When HfBeB4 (Cmmm) is calculated with r2SCAN+rVV10, the surface energy γ of the lowest-energy face in its most stable termination is 2.29 J/m² and the work function of the most stable termination of the lowest-energy surface is 4.66 eV.